{"formula": "monoclinic HfO2(001), bare and reconstructed", "case": "recoil ejection of O from the surface, kick along the outward normal to the O atom, which has 4 O-Hf bonds to the surface and lies 2.13 Å below the highest atom, 1.06 nm² cell at 0 K", "xc": "HSE06 on r2SCAN geometries", "remark": "not checked against measurements", "frozen-atom removal energy (to take neutral O far away with every atom frozen) [eV]": 9.29}